First-principles data

PbSnO₂ (space group No. 36)
functional: DFT (LDA)
remark: doubtful
hole mass (harmonic mean over directions): 1.562 m_e

AlBN2 (space group R3m)
functional: DFT (r2SCAN)
remark: doubtful
hole mass (harmonic mean over directions): 0.676 m_e